First-principles data

Crystal, Space group, Functional, Result
RhPt6Ga, Fmmm, r²SCAN, average QTAIM charge of Rh 0.14 e; average QTAIM charge of Pt -0.18 e; average QTAIM charge of Ga 0.96 e
Ba2Zn2Sb3, No. 12, r2SCAN+rVV10, Ba 5d contribution to N(E_F) in states per eV per Ba atom 0.021; Zn 3d contribution to N(E_F) in states per eV per Zn atom 0.001; Sb 5s contribution to N(E_F) in states per eV per Sb atom 0.001; Sb 5p contribution to N(E_F) in states per eV per Sb atom 0.028